Within DFT-HSE06, the (110) surface of Zr5Zn4Ga (P4/mmm) (8.7 Å film) is found to have a calculated E$_g$ of 0.00 eV.
A (010) slab of NiPdTe (Pnma, no. 62) (7.5 Å thin film) was studied in DFT-HSE06, where its calculated E$_g$ equals 0.00 eV.
A (001) film of SrMgZn (about 8 Å thick (on the ordered crystal's own axes), with Eu for the outermost Sr) was studied in DFT-HSE06, where its calculated E$_g$ equals 0.00 eV.
Within OFR2, a (110) slab of Ca$_2$Ge$_3$O$_8$ (C2/m, no. 12) (10.3 Å thin film) is found to have a calculated E$_g$ of 3.20 eV.